Compound; System; Method; Remark; Quadrupole coupling C_Q of ¹¹⁵In [MHz]; Field-gradient asymmetry η
melt-quenched amorphous InGaZnO4 (quench rate 3 K/ps); "In atom (with a share of the trapped electrons; neighbours O at 2.13, 2.23, 2.38 and 2.46 Å; nearest metal Ga at 3.14 Å; 3.99 Å from the defect) at interstitial H (charge -1; as a hydroxyl; nearest metals Zn at 2.4 Å, Ga at 2.5 Å, In at 2.6 Å, In at 2.7 Å and Zn at 3.0 Å)"; HSE06 on r2SCAN geometries; "such values missed their lab check, which had only other elements; a learned potential made the glass; it may ionize in a larger cell; metals trap two of the electrons, and in HSE06 such forms are almost never as stable as charge +1; includes a lasting rearrangement of the glass"; -240; 0.78